Formula; Symmetry; Functional; Remark; Result
La4SbO4I; C2/m; G0W0@r2SCAN, before the exciton; -; calculated fundamental gap from G0W0 without electron–hole interaction 1.14 eV
orthorhombic SrCu3O4; No. 47; r2SCAN+U; -; incompressibility 141 GPa
monoclinic CuCoCr2Te6; No. 8; r2SCAN+rVV10; the magnetic order is undecided; "maximum atomic magnetic moment μ_max 3.07 μB; Js 0.00 T; spin polarization ratio at the Fermi energy (absolute value) 0.00 %; energy of the lowest non-ferromagnetic order relative to the ferromagnetic state -2 meV per magnetic atom"
hexagonal ScTiFe3Si; No. 186; DFT (r2SCAN); -; incompressibility 136 GPa
rhombohedral V2Se3; No. 167; r2SCAN+rVV10; -; "theoretical density 5.68 g cm⁻³; energy relative to competing phases 49 meV/atom; atomisation energy per atom 4.56 eV atom⁻¹; DOS at the Fermi level 0.85 per eV per atom"
CuAlSn2O6; Pc; r2SCAN+rVV10; -; E_form -2.01 eV atom⁻¹
trigonal Zn3Mo2N4; No. 156; DFT (r2SCAN); -; energy relative to competing phases 16 meV/atom
monoclinic Ba2C; No. 12; DFT (r2SCAN); -; "maximum atomic magnetic moment μ_max 0.47 μB; Js 0.00 T; spin polarization ratio at the Fermi energy (absolute value) 0.00 %; energy of the lowest non-ferromagnetic order relative to the ferromagnetic state -44.4 meV per magnetic atom"